We ran rev-vdW-DF2 on the reaction HCOOH* + O* → HCOO* + OH* on Ru(0001) precovered with 9.8 O per nm² (1.02 nm² cell) (remark: the saddle is mainly another motion than the bond's breaking) and found that its length of the breaking O-H bond in the transition state is 1.57 Å, its forming H-O bond distance at the TS is 1.01 Å, its imaginary frequency of the transition state (magnitude, rigid slab) is 15 cm-1 and its net adsorbate charge at the transition state from Bader analysis is -0.90 e.